First-principles data

With rSCAN, we obtain for Rh5Pt in P4/mmm a formation energy of -0.01 eV per atom.
Calculations on MgLaScCd in F-43m with vdW-DF2 yield a density of states within about 0.2 eV of the Fermi level of 1.308 states/eV per atom and a mean Fermi velocity of 2.396 10⁵ m/s.
Calculations on Ti3GaN2 in P6_3/mmc with AM05 yield a density of states within about 0.4 eV of the Fermi level of 0.484 states/eV per atom.
With r²SCAN, we obtain for InAlPAs in Pmm2 a transverse speed of sound in a polycrystal of 3.024 km/s and an elastic Debye temperature of 346.7 K.